{"compound": "BaNi2Ga", "space_group": "P6_3/mmc, hexagonal", "method": "r2SCAN meta-GGA", "atomic volume [A^3/atom]": 20.8}
{"compound": "Pd9CuSb2", "space_group": "P4/mmm, tetragonal", "method": "r2SCAN meta-GGA", "color coordinate L*": 84, "redness (a*)": 0.00, "CIE b*": 1, "C*ab": 1}
{"compound": "Mg8Ni", "space_group": "I4/mmm, tetragonal", "method": "r2SCAN meta-GGA", "absorptive part of the interband relative permittivity at 3 eV": 5.8, "absorptive part of the interband relative permittivity at 5 eV": 1.3}
{"compound": "SrYAl3O7", "space_group": "Cmm2, orthorhombic", "method": "r2SCAN meta-GGA", "Pugh ratio (K/G)": 2.03, "vl [km s⁻¹]": 7.06, "shear wave velocity [km s⁻¹]": 3.85, "average sound speed v_avg [km s⁻¹]": 4.29, "Debye characteristic temperature [K]": 545, "minimum phonon thermal conductivity [W/m-K]": 1.5}